r²SCAN+rVV10 gives the (111) surface plane of cubic diamond (carbon) (10.3 Å film, hydrogen-capped) a valence band maximum below the vacuum level of 3.64 eV.